{"formula": "film of Pd₇Se₄(010) (P2₁2₁2) on TiPtGe(110) (F4̄3m)", "xc": "r2SCAN+rVV10", "remark": "this method failed a lab check: work of separation", "work of separation [J/m²]": 2.73}
{"formula": "Cu₂GeSe₃(010) (Cc)/Ge(110) (Fd3̄m) heterojunction", "xc": "r2SCAN+rVV10 with HSE06 band edges", "valence offset (film less substrate) [eV]": -0.274, "conduction offset (film less substrate) [eV]": -0.461}